Calculated properties

Al(CH3)F* → AlF* + CH3* on Al/Ru-terminated RuAl(110) / harmonic transition-state theory on RPBE//rev-vdW-DF2 (remark: no saddle, as the path falls straight to the products) / log₁₀ of the forward rate constant kf (s⁻¹) at 200 °C 12.0 / log₁₀ of the forward rate constant kf (s⁻¹) at 300 °C 12.0 / log₁₀ of the forward rate constant kf (s⁻¹) at 400 °C 12.1 / log10(k_rev/s⁻¹) at 300 °C, per site at unit coverages 11.3
W substituting for Ti at the (131) twin boundary in C54 TiSi2, 1.37 solute atoms per nm², with a the shortest axis and c the longest / RPBE (remark: not checked against measurements; the solute's site lies off the boundary plane) / minimum E_seg with respect to an equivalent bulk TiSi2 site (negative if bound) 0.08 eV
thermal ALD of Cu on Cu(111) with [Cu(iPr-amd)]2 as precursor and Si2H6 as co-reactant, doses: 10 Pa for 2 s then 100 Pa for 10 s, with 5 s purges, iPr-amd: N,N'-diisopropylacetamidinate / a mean-field microkinetic model on RPBE//rev-vdW-DF2 (worse than guessing on published processes) (remark: this model missed its lab check; the precursor already loosens a ligand as it lands; the model has no sink for the precursor's carbon, so any that stays limits growth; no growth of Cu, with solid Si favoured; that may be false, as this functional puts deposition too far uphill) / net Cu atom uptake per ALD cycle at 300 °C 0.00 atoms/nm²
a-SiO2 surface at a coverage of 4.1 OH/nm², band of the scissor of CH2 bonded to C and N (mixed with the antisymmetric deformation of CH3 bonded to C; one mode per cell) at the reacting site after the step O-H* + SiMe3(NEt2) → O-SiMe2(NEt2)* + CH4, 1.5 nm² cell / r2SCAN+rVV10 (remark: not checked against measurements; one small patch, and a learned potential made the glass; the product may have lower forms) / absolute IR intensity A per cell (E-field perpendicular to the surface) 0.1 km/mol
hafnium silicate model compound SiF3-OHf(OH)3 undergoing H3PO4-facilitated Si–O hydrolysis in water, 3 further explicit waters, etchant at 1 mol/L, associative path / r2SCAN-D4/SMD//B3LYP-D4 (remark: this method missed its lab check; includes the metal's uptake of water; the metal may hold too few waters; forms with a further bridge, which can be much lower, were left out) / Gibbs free energy change from the separated reactants to the fourth intermediate (an adduct) at 25 °C -24.9 kJ mol⁻¹ / free energy of TS5 (Si-O bond breaking) at 25 °C with respect to the separated reactants -18.3 kJ mol⁻¹ / ΔG of the product complex vs. separated reactants (25 °C) -53.6 kJ mol⁻¹
gas-phase formation of W(SiH3)(CH3)5 and SiH3CH3 from W(CH3)6 and Si2H6 by silylation / ωB97X-D3(BJ) / singlet-path TS entropy at 298 K and 1 bar with respect to infinitely separated reactants -225.5 J/(mol K) / zero-point contribution to the transition-state enthalpy relative to the separated reactants, singlet path 27.6 kJ mol⁻¹
RhAl (space group Pm-3m), Ta migration by the vacancy mechanism, on Rh's site, paired with a vacancy of Rh / RPBE on r2SCAN geometries (remark: the same calculation in r2SCAN missed its lab check; an upper bound) / extrinsic diffusion activation energy (fixed vacancy concentration) 3.11 eV
4H-SiC, Cl_C–Ga_Si complex, in its lowest form at each charge / r²SCAN (remark: not checked against measurements) / lowest eigenvalue of the elastic dipole tensor in charge state 0 (positive for lattice expansion) 16.6 eV / median of the three elastic dipole tensor eigenvalues for the defect with charge 0 (positive when the crystal tends to expand) 22.3 eV / largest eigenvalue of the defect force-dipole tensor at charge 0 (positive when the defect expands the lattice) 27.3 eV
an extra Cl atom in amorphous W64B20N16, in one cell, at the most stable site, with nearby atoms W 2.45, W 2.49, W 2.66, W 2.73, N 2.77, N 2.81, N 2.81, N 2.82, W 2.93, W 3.09 Å away, without zero-point energy / RPBE on rescaled r2SCAN geometries (remark: not checked against measurements; a most stable site has a host atom moved to another place, and a lower one may have been missed; a learned potential made the glass) / absorption energy per atom at the most stable site relative to Cl2 gas 1.08 eV
HCOOH(ads) → CHOH(ads) + O(ads) on Ir(111) at a PF3 precoverage of 2.9 nm⁻², 1.03 nm² cell / harmonic transition-state theory on RPBE//rev-vdW-DF2 (remark: any barrier to entering the layer is left out) / log10 of the reactive sticking coefficient at 300 °C, neglecting site blocking by the layer -16.2
amorphous InGaZnO4, O atom (bonded to 3 In and 1 Zn; 3.48 Å from the defect) at an O vacancy with one H 3.5 Å away (charge -1; as H on metal; the missing O was bonded to 3 In and 1 Ga; the metals nearest to the vacant site are In at 1.6 Å, In at 1.8 Å, In at 2.2 Å, Zn at 3.5 Å and Ga at 3.6 Å) / LAK on r2SCAN geometries (remark: such values missed their lab check; a learned potential made the glass; metals trap two of the electrons, and in HSE06 such forms are almost never as stable as charge +1) / ¹⁷O quadrupole coupling constant (C_Q) 1.73 MHz
AlNi3 (space group Pm-3m, #221), random distribution of nickel vacancies, 5.8 per 100 lattice sites, or 8% of the Ni sites, begun with parallel moments / GGA-PBEsol (remark: any ferromagnetism of this host is weak, and may not be real) / N(EF) 1.0 states/(eV atom)
a Si vacancy with added 2 H near the interface of HfO2 on Si(001), 3.1 Å into the Si from interface 1, the upper (001) face of Si against HfO2 / HSE (remark: one site in one model; this method missed its lab check) / Et − Ev (0/-1), Si 1.10 eV
the gas-phase protolysis WH3Cl3 + H2 → WH4Cl2 + HCl / transition-state theory with Eckart tunneling on PBE0-D3(BJ)//ωB97X-D3(BJ) (remark: the same calculation in ωB97M-V missed its lab check on rates; a lower saddle may exist) / log₁₀ of the rate coefficient in cm³ molecule⁻¹ s⁻¹ at 100 °C in the high-pressure limit -28.4 / log₁₀ of the rate coefficient in cm³ molecule⁻¹ s⁻¹ at 200 °C in the high-pressure limit -24.8 / log₁₀ of the rate coefficient in cm³ molecule⁻¹ s⁻¹ at 300 °C in the high-pressure limit -22.5 / log₁₀ of the rate coefficient in cm³ molecule⁻¹ s⁻¹ at 400 °C in the high-pressure limit -20.8
WSi2(112) surface reaction WO2Cl2* → WOCl2* + O* (tetragonal structure, Si-terminated slab, 14.5 at./nm² of preadsorbed Si), 1.24 nm² cell / r2SCAN+rVV10//rev-vdW-DF2 (remark: the same calculation in rev-vdW-DF2 missed its lab check on clean surfaces' barriers; the saddle has no imaginary mode on a rigid slab; the search may have missed a lower arrangement of the layer; the saddle is mainly another motion than the bond's breaking) / TS energy vs. gas-phase reactant -1.76 eV / transition-state destabilization relative to the clean surface, both energies referenced to the gas (positive = less stable) 0.40 eV
CuAu-I ordered GaInAs2 (space group P-4m2, #115), V_As–H_i complex, In and Ga in alternate (001) planes (the real alloy is mostly random), charge +2, C2v symmetry, atom: the defect's H, with 2 In as neighbours / r²SCAN (remark: the structure may be metastable in r2SCAN) / In–H–In valence angle 143 °